Calculated properties

HfGeTe₄ (Cmc2₁, orthorhombic)
functional: r2SCAN+D4
density: 7.00 g/cm³
energy above competing phases: -13 meV/atom
expt.: density 7.35 g/cm³ (orthorhombic, 113 K, X-ray density)

Sr₃MoN₄ (C2/c, monoclinic)
functional: DFT-r2SCAN
density: 4.58 g/cm³
energy above competing phases: -67 meV/atom
cohesive energy: 4.90 eV/atom

Al₂(CN₂)₃ (R-3c, rhombohedral)
functional: r2SCAN+rVV10
density: 2.50 g/cm³
energy above competing phases: 59 meV/atom
cohesive energy: 5.97 eV/atom

PtTe (R-3m)
functional: rev-vdW-DF2
density: 11.57 g/cm³
energy above competing phases: -6 meV/atom
states at Fermi level: 0.49 per eV per atom

Ga₂Si₂O₇ (P-1, triclinic)
functional: DFT-r2SCAN
density: 4.22 g/cm³
energy above competing phases: 32 meV/atom
cohesive energy: 5.74 eV/atom

Fe₅Co₆Al (Immm, orthorhombic)
functional: DFT-r2SCAN
density: 7.97 g/cm³
energy above competing phases: 1 meV/atom
cohesive energy: 4.89 eV/atom
states at Fermi level: 0.19 per eV per atom

CaGeF₆ (R-3, rhombohedral)
functional: DFT-r2SCAN
density: 3.28 g/cm³
energy above competing phases: -38 meV/atom
cohesive energy: 4.71 eV/atom

chalcopyrite-type zinc silicon phosphide
functional: r2SCAN+rVV10
density: 3.44 g/cm³
energy above competing phases: -161 meV/atom
cohesive energy: 3.80 eV/atom
expt.: density 3.39 g/cm³ (X-ray)

BaScPd₂ (Pmmn, orthorhombic)
functional: r2SCAN+rVV10
density: 6.30 g/cm³
energy above competing phases: 122 meV/atom
cohesive energy: 4.44 eV/atom
states at Fermi level: 0.56 per eV per atom

CaMg₂(AsO₄)₂ (R-3, rhombohedral)
functional: DFT-r2SCAN
density: 4.06 g/cm³
cohesive energy: 4.87 eV/atom

Ti4Al2CO (P-3m1)
functional: DFT-r2SCAN
density: 4.25 g/cm³
energy above competing phases: 55 meV/atom
cohesive energy: 5.73 eV/atom
states at Fermi level: 0.41 per eV per atom

YTe₂ (P4/nmm, tetragonal)
functional: r2SCAN+rVV10
density: 6.56 g/cm³
energy above competing phases: 45 meV/atom
cohesive energy: 4.47 eV/atom
states at Fermi level: 0.16 per eV per atom

K₂LiNbSe₄ (Fddd, orthorhombic)
functional: r2SCAN+rVV10
density: 3.45 g/cm³
energy above competing phases: 9 meV/atom
cohesive energy: 3.90 eV/atom

LaGaOS₂ (Pbcm, orthorhombic)
functional: DFT-r2SCAN
density: 5.16 g/cm³
energy above competing phases: 13 meV/atom
cohesive energy: 5.26 eV/atom

Ca4YTe5 (I4/mmm)
functional: r2SCAN+rVV10
density: 4.74 g/cm³
energy above competing phases: 15 meV/atom
cohesive energy: 4.41 eV/atom
states at Fermi level: 0.19 per eV per atom

Lu2(CN2)3 (R-3c)
functional: DFT-r2SCAN
density: 4.67 g/cm³
energy above competing phases: -158 meV/atom
cohesive energy: 6.39 eV/atom

Ru₅Ir₄ (I4/mmm, tetragonal)
functional: DFT-r2SCAN
density: 17.01 g/cm³
energy above competing phases: 43 meV/atom
cohesive energy: 6.67 eV/atom
states at Fermi level: 0.87 per eV per atom

Hf₃MnPt₁₂ (P4/mmm, tetragonal)
functional: DFT-r2SCAN
density: 19.23 g/cm³
energy above competing phases: -2 meV/atom
cohesive energy: 6.66 eV/atom
states at Fermi level: 0.43 per eV per atom

Pb₃Sb₈ (R-3m, rhombohedral)
functional: r2SCAN+rVV10
density: 7.67 g/cm³
energy above competing phases: 3 meV/atom
cohesive energy: 2.90 eV/atom
states at Fermi level: 0.12 per eV per atom

Hg2GeF6 (R3m)
functional: r2SCAN+rVV10
density: 5.64 g/cm³
energy above competing phases: 95 meV/atom
cohesive energy: 3.25 eV/atom

Cd₄TeSe₃ (I-42m, tetragonal)
functional: r2SCAN+rVV10
density: 5.66 g/cm³
energy above competing phases: 8 meV/atom
cohesive energy: 2.66 eV/atom

Zr2AlSi2 (Immm)
functional: DFT-r2SCAN
density: 5.14 g/cm³
energy above competing phases: 3 meV/atom
cohesive energy: 5.65 eV/atom
states at Fermi level: 0.41 per eV per atom

CaNiCrO(PO₄)₂ (Pnma, orthorhombic)
functional: r2SCAN+U
density: 3.57 g/cm³
energy above competing phases: 6 meV/atom

CsInI₂ (P2₁/c, monoclinic)
functional: r2SCAN+rVV10
density: 4.57 g/cm³
energy above competing phases: 41 meV/atom
cohesive energy: 2.70 eV/atom

Sm5Pt2Te2 (Cmce)
functional: DFT-r2SCAN
density: 9.24 g/cm³
energy above competing phases: 16 meV/atom
states at Fermi level: 0.71 per eV per atom

BaPd2Cd9 (I41/amd)
functional: DFT-r2SCAN
density: 8.54 g/cm³
energy above competing phases: -10 meV/atom
cohesive energy: 1.99 eV/atom
states at Fermi level: 0.57 per eV per atom

Hf₂ZrPb (Cmcm, orthorhombic)
functional: DFT-r2SCAN
density: 12.14 g/cm³
energy above competing phases: 95 meV/atom
cohesive energy: 5.43 eV/atom
states at Fermi level: 0.58 per eV per atom

HgZn₃Te₄ (P-43m, cubic)
functional: r2SCAN+rVV10
density: 6.35 g/cm³
energy above competing phases: 10 meV/atom
cohesive energy: 2.41 eV/atom

LiSrGa₄ (P6/mmm, hexagonal)
functional: DFT-r2SCAN
density: 5.06 g/cm³
energy above competing phases: 30 meV/atom
cohesive energy: 2.90 eV/atom
states at Fermi level: 0.32 per eV per atom

CdAlON (Pmc21)
functional: DFT-r2SCAN
density: 5.42 g/cm³
energy above competing phases: 286 meV/atom
cohesive energy: 4.44 eV/atom

Ti₂CS MAX phase
functional: DFT-r2SCAN
density: 4.66 g/cm³
energy above competing phases: -56 meV/atom
cohesive energy: 6.40 eV/atom
states at Fermi level: 0.24 per eV per atom
expt.: density 4.644 g/cm³ (Ti4C2S2 type, hexagonal, 298 K, theoretical density from lattice constants)

L12 Pd₃Sn (Pm-3m, cubic)
functional: DFT-r2SCAN
density: 11.33 g/cm³
energy above competing phases: -42 meV/atom
cohesive energy: 4.37 eV/atom
states at Fermi level: 0.21 per eV per atom